DFT results

When matlockite-type BaIF (P4/nmm) (at 300 K) is calculated with r2SCAN+rVV10, the third- to second-order force ratio F3/F2 in percent at classical thermal displacements is 20, the 4ph percentage of the scattering rate of heat-carrying modes is 15 and the coherence contribution to lattice thermal conductivity in percent is 5.
We ran r2SCAN + SOC on Ag₃BiCd₂O₆ (C2/m) (remark: The undoped crystal's own electrons and holes change the coefficient by 10 μV/K or more up to 10²¹ per cm³ at 300 K, up to 10²¹ at 600 K and up to 10²¹ at 900 K, and the second set's often at heavier doping and lower temperature too. Those values, of which some even have their sign reversed, hang on the overlap, and on giving electrons and holes the same relaxation time. r2SCAN can close a real gap. HSE06 gives these bands a gap of 0.76 eV) and found that its carrier concentration n = p in the undoped material at 300 K is 4.8e+19 cm⁻³, its carrier concentration n = p in the undoped material at 600 K is 9.6e+19 cm⁻³ and its carrier concentration n = p in the undoped material at 900 K is 1.6e+20 cm⁻³.
When alpha-Bi₂O₂(SeO₃) is calculated with DFT-r2SCAN, the Kurtz–Perry effective second-harmonic generation coefficient dKP is 1.25 pm/V, the largest nonlinear optical coefficient d with fundamental and second harmonic polarised in the same direction is 2.11 pm/V and the Miller δ is 0.023 pm/V.
We ran r2SCAN+rVV10 and r2SCAN on CaCd₂Sb₂ (P-3m1) and found that its electron Fröhlich coupling constant is 0.296, its electron polaron binding energy is 6.5 meV, its electron polaron mass is 0.14 m_e, its Frohlich coupling strength for holes is 0.363, its stabilisation energy of the hole polaron is 8.0 meV and its polaron mass for holes is 0.27 m_e.